Simulation summary

BaKO6Ta2 (Fm-3m); PBEsol; electronic DOS in a window of about ±0.2 eV centered on the Fermi energy: 0.162 states/eV per atom; Voigt–Reuss–Hill shear modulus: 115.2 GPa; Young's modulus E in the Hill approximation: 290.1 GPa; elastic stiffness constant C11: 412.4 GPa; elastic stiffness constant C12: 94.83 GPa; elastic stiffness constant C44: 92.73 GPa
Cr4TaTi (F-43m); SCAN+rVV10; electronic DOS in a window of about ±0.2 eV centered on the Fermi energy: 0.568 states/eV per atom